DFT results

Crystal & Space group & System & Theory & Remark & Result \\
\hline
non-crystalline HfO$_2$ with 6.7 surface OH groups per square nanometer & - & (cyclopentadienyl)tris(dimethylamido)hafnium adsorbed on a full inhibitor layer of 2,2,6,6-tetramethyl-3,5-heptanedione (enol) (bound by Hthd + OH* → C11H19O2* + H2O; 1.7 per nm²), in-plane cell area 1.19 nm² & HSE06-D3(BJ)//r2SCAN+rVV10 & not checked against measurements; one patch of a glass that a learned potential made & non-dissociative adsorption energy (negative if bound) -0.78 eV \\
4H-SiC & #186 & C–O complex (C$_{\mathrm{i}}$–O$_{\mathrm{i}}$), 4H polytype, charge +1, spin 1/2, about Cs symmetry, nucleus: C with 1 C at 1.44 Å and 3 Si at 1.85 to 1.92 Å, 1.44 Å from the atom with the most spin & r2SCAN on HSE06 geometries & in a test radical the isotropic part was over 25% off the all-electron value & ¹³C Fermi contact term a -7.45 MHz; dipolar ¹³C hyperfine coupling constant T (A∥ = a$_{iso}$ + 2T) 6.83 MHz \\
tetragonal WSi$_2$ & #139 & free-standing [110] nanowire (d = 0.82 nm), modeled as a periodic W$_6$Si$_{12}$ cell of 18 atoms & RPBE on rescaled r2SCAN geometries & partly reconstructed from the ideal cut & N(E$_F$) 0.628 states/(eV atom) \\
cyclo[C(C(C)(CH$_2$))CCC(CH$_3$)(O)CHCH]_ad → cyclo[C(C(C)(CH))CCC(CH$_3$)(O)CHCH]_ad + H_ad on the (10$\bar{1}$1) surface of Ru & - & - & r2SCAN+rVV10//rev-vdW-DF2 & the same calculation in rev-vdW-DF2 missed its lab check & activation barrier relative to the adsorbed reactant 0.75 eV \\